Task: estimate the PBEsol+U result for CrCuS2(11-20) (R3m, #160) (6.9 Å thick film).
Answer: largest single-site spin moment (m_max) 3.262 μ_B